Simulation summary

We ran r2SCAN + Landauer transport on the Cu-decorated Σ13(431)/[-111] STGB in bcc-Mo (substituting for Mo, 0.99 solute atoms per nm²) (remark: this method missed its lab check on pure metals' clean boundaries; may not be converged) and found that its segregation-induced change in GB specific resistance is 0.056 fΩ m², its area-specific resistance is 0.867 fΩ m², its mean probability of electron backscattering at the interface is 50.7 % and its conductance per area from the Landauer formula is 0.5845 ×10¹⁵ S/m².

We ran r2SCAN+rVV10 on wz-AlN with a cation-site Gd concentration of 16.7% ((0001) film at 0% biaxial strain, one quasi-random Al40Gd8N48 cell) and found that its average Born effective charge of Al perpendicular to the c axis is 2.59 e, its mean c-axis Born effective charge of Al is 2.71 e, its average Born effective charge of Gd perpendicular to the c axis is 3.22 e, its mean c-axis Born effective charge of Gd is 3.42 e, its average Born effective charge of N perpendicular to the c axis is -2.70 e and its mean c-axis Born effective charge of N is -2.83 e.

When HfO$_{2}$ (polar orthorhombic Pca2₁) doped with Ca on 3.12% of the cation sublattice and charge-balanced by vacancies on 1.56% of O sites ((111) film at +1% biaxial strain, one quasi-random Hf31CaO63 cell, uniform polarization reversal with the polar and spacer layers swapping roles) is calculated with PBEsol (remark: the same calculation in r2SCAN+rVV10 missed its lab check; another path to the same state is lower; real films switch at far lower fields), the homogeneous-switching coercive field from the path's steepest slope, forward is 14.8 MV/cm and the intrinsic coercive field for backward switching, from the steepest slope of the energy path is 13.7 MV/cm.

When perovskite (SrTiO$_{3}$)_4 containing 1 Sr-site La and 1 Ti-site Al (lowest arrangement found, (001) film at +2% biaxial strain, space group P1) is calculated with r2SCAN+rVV10 (remark: not checked against measurements; for one orientation of the dopants), the mean distance between aluminum and its coordinating neighbours is 1.940 Å, the shortest bond distance involving aluminum is 1.899 Å, the Al effective coordination number is 5.9, the maximum Al displacement from the ideal position is 0.03 Å and the maximum O displacement from the ideal position is 0.23 Å.

We ran rev-vdW-DF2//r2SCAN+rVV10 on the removal of one surface atom as SiF3(g) on Si$_{0.5}$Ge$_{0.5}$(100)(2×1) with one H on each dimer atom and 4.9 HF per nm² adsorbed onto it (1.23 nm² cell) (remark: not checked against measurements; a rebuilt layer, which a real surface needn't reach; an upper bound; one random arrangement of the alloy) and found that its E$_{removal}$ (easiest site found, any ligands from the surface) is 3.01 eV.

We ran transition-state theory on rev-vdW-DF2//r2SCAN+rVV10 on tetrakis(dimethylamido)hafnium adsorbed on a full inhibitor layer of butanoic acid (bound by nPrCOOH → C4H7O2* + ½ H2; 6.3 per nm²), less one molecule per cell, on Ru (0001), bare (1.57 nm² cell, gas at 10 Pa) (remark: not checked against measurements; with estimated vibrations) and found that its log10 of the equilibrium fractional coverage by the intact molecule at 250 °C, ignoring reactions is -11.3.

When an S atom (in ClOS; bonded to O and Cl, and to O of the surface) of reacted SOCl2 (split into ClOS (on Hf and O) and Cl (on Hf)) on hydroxylated monoclinic HfO2(-111), with 2.3 terminal OH and 2.3 bridging OH per nm² (coverage 0.76 per nm²) is calculated with r2SCAN ΔSCF on r2SCAN+rVV10 geometries (remark: not checked against measurements; other products may be lower; less sure, as electrons probably drifted into a level that the hole pulls down), the S 2p3/2 CLS (ref. S bonded to O and 2 Cl in SOCl$_{2}$ gas) is -1.82 eV and the final-state (screening) part of the S 2p3/2 shift (relative to S bonded to O and 2 Cl in gaseous SOCl2) is -1.75 eV.

We ran transition-state theory on r2SCAN+rVV10 on the reaction O-[C3H9Si]* + ZnEt2 → O-ZnEt* + [C3H9Si]Et (ZnEt2 = diethylzinc) at a full inhibitor layer of (dimethylamino)trimethylsilane (bound by SiMe3(NMe2) + H* → SiC3H9* + C2H7N; 2.8 per nm²), less one molecule per cell, on amorphous SiO$_{2}$ with 4.1×10¹⁴ OH/cm² (1.45 nm² cell, gas at 10 Pa) (remark: not checked against measurements; one patch of a glass that a learned potential made; the slab has a lower form; with estimated vibrations) and found that its log10 of the site-normalised net rate (s⁻¹) at 150 °C, parallel reactions not considered is -18.1, its log10 of the site-normalised net rate (s⁻¹) at 250 °C, parallel reactions not considered is -14.8 and its log10 of the site-normalised net rate (s⁻¹) at 350 °C, parallel reactions not considered is -12.5.

We ran HSE06 on r2SCAN geometries on an O atom (bonded to 2 In and 1 Zn; 3.19 Å from the defect) at interstitial H (charge +1; as a hydroxyl; nearest metals Zn at 2.4 Å, Zn at 2.5 Å, Zn at 2.6 Å, In at 2.7 Å and Zn at 2.8 Å) in amorphous In-Zn oxide (In:Zn = 1:3) (remark: such values missed their lab check; a learned potential made the glass; includes a lasting rearrangement of the glass; the sign means little, as η is near 1) and found that its ¹⁷O quadrupolar coupling constant C_Q is 4.12 MHz.

When Bi segregated at the Σ3 (111)[1-10] symmetric tilt grain boundary in fcc Cu (substituting for Cu 2.1 Å from the boundary plane, one solute atom per 0.66 nm²) is calculated with r²SCAN (remark: this method missed its lab check), the segregation energy from substitutional solution in bulk copper (negative when the solute is bound) is 0.05 eV.

When the reaction Ir(CH3C(O)CHC(CH2)O)(CO)2* → Ir(CO)2* + CH3C(O)CHC(CH2)O* on Si-terminated IrSi(011) (axes b < a < c) is calculated with harmonic transition-state theory on rev-vdW-DF2 (remark: this method missed its lab check on barriers; a bond is so stretched that an adsorbate may be little more than its pieces), the log10 of the forward rate coefficient in s⁻¹ at 200 °C is 7.3, the log10 of the forward rate coefficient in s⁻¹ at 300 °C is 8.2 and the log10 of the forward rate coefficient in s⁻¹ at 400 °C is 8.9.

When the reaction Ga* + 3 F* + 2 CH4(g) → GaF(CH3)2(g) + 2 HF(g) at the added Ga atom (originally bonded to 6 F) on GaF$_{3}$(01-12) plus one GaF$_{3}$ unit (2.01 nm² cell) is calculated with rev-vdW-DF2//r2SCAN+rVV10 (remark: r2SCAN+rVV10 missed its lab check on which materials etch), the ΔE$_{rxn}$ per atom removed (overall reaction) is 3.64 eV.

We ran LAK on r2SCAN geometries on an O atom (bonded to 1 In, 1 Ga and 2 Zn; 2.93 Å from the defect) at an O vacancy holding one H (charge -1; as H on metal; the missing O was bonded to 1 In, 1 Ga and 1 Zn; nearest metals Zn at 1.5 Å, Ga at 1.6 Å, In at 2.4 Å, Ga at 3.1 Å and Zn at 3.3 Å) in amorphous 1:3:2 indium-gallium-zinc oxide (remark: such values missed their lab check; a learned potential made the glass; the structure isn't a minimum in HSE06; metals trap two of the electrons, and in HSE06 such forms are almost never as stable as charge +1) and found that its ¹⁷O quadrupolar coupling constant C_Q is -2.19 MHz.

When N$_{2}$H$_{4}$ on 1 ML H-capped 4H-SiC(0001) (one H atop each top Si) (coverage 1.02 per nm², intact) is calculated with r2SCAN+rVV10, the closest nonbonded H···H contact between adsorbate and surface is 2.25 Å, the maximum change in N–H bond length upon adsorption is 0.005 Å and the largest adsorption-induced change in N-N bond length is -0.002 Å.

We ran LAK on r2SCAN geometries on an In atom (bonded to 5 O; 3.43 Å from the defect) at interstitial H (charge +1; as a hydroxyl; nearest metals Zn at 2.5 Å, Ga at 2.5 Å, In at 2.6 Å, In at 3.4 Å and In at 3.4 Å) in amorphous InGaZnO$_{4}$ (remark: such values missed their lab check, which had only other elements; a learned potential made the glass) and found that its ¹¹⁵In nuclear quadrupole coupling constant (C_Q) is 122 MHz.

We ran PBE0-D3(BJ)/SMD//B3LYP-D4 on aqueous-phase Si–N bond cleavage by H2O, aided by H$_{3}$PO$_{4}$, in the SiO_xN_y model cluster Si(OSiH$_{3}$)(NH$_{2}$)$_{2}$-NHSiH$_{3}$ (3 further explicit waters, etchant at 1 mol/L, associative path) (remark: this method missed its lab check; in ωB97M-V/SMD it lies below a neighboring minimum, so is no barrier from that side) and found that its G(TS4) − G(separated reactants) for H transfer at 25 °C is -45.6 kJ/mol.